Calculated properties

* scandium disilicate(010) slab [No. 14]: G0W0 from r²SCAN, with the vacuum from r²SCAN ionisation energy by G0W0 9.59 eV, electron affinity by G0W0 1.53 eV